{"formula": "orthorhombic ordered Mg0.5Zn0.5O", "sg": "Pmc2_1, no. 26", "case": "point defect As_Mg, an ordered alloy, with the pure elements as reservoirs", "xc": "r2SCAN with HSE06 band edges", "remark": "not checked against measurements", "formation energy with the Fermi level at midgap [eV]": 4.33, "defect charge state q (EF at midgap) [e]": 1}
{"formula": "insertion reaction AlCl3 + GeH2 → Al(GeH2Cl)Cl2 in the gas phase", "xc": "PW6B95-D3(BJ)//ωB97X-D3(BJ)", "remark": "the bond is only partly broken in the product", "ΔH_rxn at 298 K [kJ/mol]": -124.0}
{"formula": "amorphous indium zinc oxide with an atomic In:Zn ratio of 2:1", "case": "O atom (bonded to 3 In and 1 Zn; 2.66 Å from the defect) at an O vacancy holding one H (charge +1; as H on metal; the missing O was bonded to 3 In; nearest metals In at 2.1 Å, In at 2.2 Å, In at 2.5 Å, Zn at 3.1 Å and Zn at 3.1 Å)", "xc": "DFT (r2SCAN)", "remark": "not checked against measurements; a learned potential made the glass; without the cell's charged background, about 0.2 eV higher per unit of positive charge; with the core hole its sign may differ", "initial-state contribution to the O 1s binding energy shift from the average over O atoms in the defect-free film [eV]": 0.80, "initial-state oxygen 1s core-electron binding energy minus that of the same atom without the defect [eV]": 0.19}
{"formula": "amorphous phase of In-Ga-Zn-O with 1:1:4 cation stoichiometry", "case": "In atom (bonded to 4 O; 3.53 Å from the defect) at an O vacancy holding one H (charge +1; as H on metal; the missing O was bonded to 1 In, 1 Ga and 2 Zn; nearest metals Ga at 1.8 Å, Zn at 2.0 Å, In at 2.5 Å, Zn at 2.6 Å and Ga at 3.2 Å)", "xc": "LAK on r2SCAN geometries", "remark": "such values missed their lab check, which had only other elements; a learned potential made the glass; the sign means little, as η is near 1", "C_Q(¹¹⁵In) [MHz]": -192}